Calculated properties

CaY2O2 [I4/mmm], (107) surface | r2SCAN+rVV10 | surface formation energy 0.9 J/m2